Simulation summary

In the lab, HgSe (F-43m) shows a = 6.07 Å (zinc blende, 300 K) and a density of 8.266 g/cm³ (tiemannite). When tiemannite (HgSe) is calculated with DFT (PBEsol), the lattice parameter along the a axis is 6.146 Å, the crystal density is 7.999 g/cm3, the average nearest-neighbor distance ⟨dNN⟩ is 2.661 Å and the mean Se–neighbor distance (4 nearest neighbors) is 2.661 Å.
As measured, Ti3Sn (P63/mmc) has a density of 6 g/cm³. When Ti3Sn (Pm-3n, #223) is calculated with r2SCAN meta-GGA, the lattice parameter along the a axis is 5.227 Å, the crystal density is 6.099 g/cm3, the average nearest-neighbor distance ⟨dNN⟩ is 2.691 Å and the mean Sn–neighbor distance (12 nearest neighbors) is 2.922 Å.
We ran HSE06 hybrid DFT on K2CAs2 (C2/m) and found that its lattice parameter along the a axis is 7.078 Å, its b lattice parameter is 6.921 Å, its lattice parameter c is 6.896 Å, its crystal density is 2.477 g/cm3, its average nearest-neighbor distance ⟨dNN⟩ is 2.273 Å and its conventional unit cell angle β is 107.7 °.
Experiment gives NbS2 (rhombohedral, R3m) a density of 4.4 g/cm³ (298 K). When NbS2 (P63mc) is calculated with r2SCAN+D3(BJ), the lattice parameter along the a axis is 3.365 Å, the lattice parameter c is 11.92 Å, the crystal density is 4.460 g/cm3, the average nearest-neighbor distance ⟨dNN⟩ is 2.471 Å and the mean S–neighbor distance (3 nearest neighbors) is 2.471 Å.
We ran r2SCAN meta-GGA on Zr2CdC (Cmcm, #63) and found that its lattice parameter along the a axis is 3.322 Å, its b lattice parameter is 18.30 Å, its lattice parameter c is 4.683 Å, its crystal density is 7.157 g/cm3, its average nearest-neighbor distance ⟨dNN⟩ is 2.415 Å and its mean Zr–neighbor distance (2 nearest neighbors) is 2.287 Å.
We ran r2SCAN+rVV10 on a 2D slab of MnSeTe (two layers, parallel, Se over Mn) and found that its lattice parameter along the a axis is 3.661 Å, its average nearest-neighbor distance ⟨dNN⟩ is 2.561 Å, its thickness between the outermost atoms is 9.135 Å and its vertical separation of the two layer centers is 6.138 Å.
We ran r2SCAN+D3(BJ) on AcHClI (R3m, #160) and found that its lattice parameter along the a axis is 4.316 Å, its lattice parameter c is 21.35 Å, its crystal density is 5.645 g/cm3, its average nearest-neighbor distance ⟨dNN⟩ is 2.841 Å and its mean Cl–neighbor distance (6 nearest neighbors) is 3.035 Å.
We ran r2SCAN meta-GGA on LaNiGe2 (Cmcm, #63) and found that its lattice parameter along the a axis is 4.325 Å, its b lattice parameter is 16.86 Å, its lattice parameter c is 4.240 Å, its crystal density is 7.366 g/cm3, its average nearest-neighbor distance ⟨dNN⟩ is 2.576 Å and its mean Ni–neighbor distance (5 nearest neighbors) is 2.408 Å.